Simulation summary

[HSE06 hybrid DFT] monoclinic Cs₂KPaSe₄ (space group #10): calculated smallest direct gap = 2.44 eV, calculated band gap with SOC = 1.99 eV, calculated minimum direct band gap with spin-orbit coupling = 2.23 eV
[r2SCAN+rVV10] tetragonal SbOF₃ (space group #136): calculated smallest direct gap = 3.19 eV, calculated band gap with SOC = 2.93 eV
[HSE06 hybrid DFT] CdPuO4 (space group Cmmm): calculated smallest direct gap = 2.41 eV
[HSE06 hybrid DFT] monoclinic Sr₂CaPtO₆ (space group #14): calculated smallest direct gap = 0.67 eV
[HSE06 hybrid DFT] colusite Cu₁₃TiSb₃S₁₆: calculated smallest direct gap = 0.90 eV
[HSE06 hybrid DFT] CsLiZnPo2 (space group I-4m2): calculated smallest direct gap = 1.54 eV, calculated band gap with SOC = 0.74 eV, calculated minimum direct band gap with spin-orbit coupling = 0.74 eV
[HSE06 hybrid DFT] monoclinic Li₃Er₂ScSe₆ (space group #12) (remark: 4f levels left out): calculated smallest direct gap = 2.88 eV
[HSE06 hybrid DFT] rhombohedral Sn₃PS₄Cl₃ (space group #146): calculated smallest direct gap = 3.42 eV, calculated band gap with SOC = 3.03 eV, calculated minimum direct band gap with spin-orbit coupling = 3.31 eV